First-principles data

Task: estimate the r²SCAN result for the (001) surface plane of BaIr3O6 (barium iridium oxide) in Cmcm.
Answer: specific surface energy 0.73 J m⁻²

Task: estimate the G0W0 from r2SCAN (with r2SCAN's spin-orbit coupling added) result for ScIn2GaO6 in R3.
Answer: calculated G0W0+SOC direct band gap 4.46 eV and calculated minimum direct gap minus fundamental gap from G0W0 with spin-orbit coupling 0.05 eV

Q: What does r2SCAN+rVV10 give for the (100) surface plane of Ba5Bi2O2 (barium bismuth oxide) in Pnma?
A: The specific surface energy is 0.57 J m⁻².

Q: What does r2SCAN+U+rVV10 give for Cl2 Cu3 H6 Mg1 O6 in P-3m1?
A: The calculated density is 3.39 g/cm3 and the formation energy ΔE_cp relative to the most competing phases is -21 meV atom⁻¹.